DFT results

Task: estimate the MS-PBEl result for a LaPdSi(11-20) slab (P6_3/mmc) (film thickness 6.3 Å).
Answer: density of states within about 0.2 eV of the Fermi level 1.000 states/eV per atom

Task: estimate the PBEsol+DMFT result for the (101) surface of Cr3Mn4 (I4/mmm) (8.2 Å film).
Answer: largest lasting moment of a d shell in the paramagnet 1.514 μB, largest instantaneous moment of a d shell 2.533 μB and mass enhancement of the quasiparticles 1.823

Task: estimate the vdW-DF-cx result for RbSn2Br5 (I4/mcm).
Answer: formation energy -1.40 eV per atom

Task: estimate the r2SCAN+D3(BJ) result for a neutral S vacancy (site 10 of 10) in Hf2Zr2TiS10 (Cm) (30-atom cell).
Answer: mean outward shift of the defect site's first shell of neighbours 0.334 Å and largest shift of a host atom 0.382 Å